Simulation summary

According to DFT-r2SCAN, La2Al [Pnma] has a states at the Fermi level of 0.76 per eV per atom.
According to DFT-r2SCAN, Y3CmZr4O14 [R-3m] has an electron density of states mass of 0.50 m_e, an effective density of conduction states at 300 K of 8.9e+18 per cm³, a distance to the next conduction band of its spin of 1.40 eV, a distance to the conduction bottom of the other spin of 0.04 eV, a hole mass of 8.7 m_e and a hole density of states mass of 10 m_e.
According to r2SCAN+rVV10, AlSnSe2 [I4/mcm] has an electrons per atom (filled shells, Al 3p) of 1.7, an electrons per atom (filled shells, Sn 5s) of 1.8, a band centre from the Fermi level (filled shells, Sn 5s) of -7.24 eV, an electrons per atom (filled shells, Sn 5p) of 2.0, a band centre from the Fermi level (filled shells, Sn 5p) of -4.08 eV and an electrons per atom (filled shells, Se 4p) of 4.5.
At the DFT-r2SCAN level, Ti5Pd4Cu [Pmmm] shows a plasma frequency of 3.86 eV, a rms Fermi velocity of 3.40 ×10⁵ m/s, a resistivity times mean free path of 11.8 ×10⁻¹⁶ Ω m², a lowest plasma frequency of 2.67 eV, a highest plasma frequency of 4.74 eV and a resistivity times mean free path along best axis of 8.36 ×10⁻¹⁶ Ω m².
At the r2SCAN+rVV10 level, Sr4Bi2O [P21/m] shows a shear modulus of 17.7 GPa, a Young's modulus of 43.8 GPa, a Poisson ratio of 0.24, a density of 5.49 g/cm³, a hydrostatic bulk modulus of 26.0 GPa and a universal anisotropy index of 1.4.
At the DFT-r2SCAN level, BaMgZn2Ge2 [P-3m1] shows a resistivity times mean free path along worst axis of 82.2 ×10⁻¹⁶ Ω m².
At the r2SCAN+U level, ZnFeSnO4 [Imma] shows a hole mass (along c) of 4.7 m_e and a hole mass (along b) of 16 m_e.
According to DFT-r2SCAN, LaSc2Pd4Zn [R-3m] has a permittivity at 633 nm (ε1) of -6.5 and a permittivity at 633 nm (ε2) of 8.1.
According to r2SCAN+rVV10, Sr4HgI8 [Cm] has an energy above hull of 63 meV/atom, a cohesive energy of 3.28 eV/atom, a density of 4.23 g/cm³ and a formation energy with spin-orbit coupling of -1.707 eV/atom.
At the DFT-r2SCAN level, TiWC2 [R-3m] shows a plasma frequency of 5.69 eV, a rms Fermi velocity of 6.65 ×10⁵ m/s, a resistivity times mean free path of 10.3 ×10⁻¹⁶ Ω m², a lowest plasma frequency of 4.96 eV, a highest plasma frequency of 6.01 eV and a resistivity times mean free path along best axis of 9.23 ×10⁻¹⁶ Ω m².
At the DFT-r2SCAN level, Pd3Ga [P4/mbm] shows an absorption of a small sphere in water (400 to 700 nm) of 17 μm²/μm³ and an absorption of a small sphere in water (700 to 1350 nm) of 4.2 μm²/μm³.
At the r2SCAN+rVV10 level, Ba4P2O [I4/mmm] shows a shear modulus of 24.1 GPa, a Young's modulus of 61.7 GPa, a Poisson ratio of 0.28, a density of 4.75 g/cm³, a hydrostatic bulk modulus of 46.6 GPa and a universal anisotropy index of 0.48.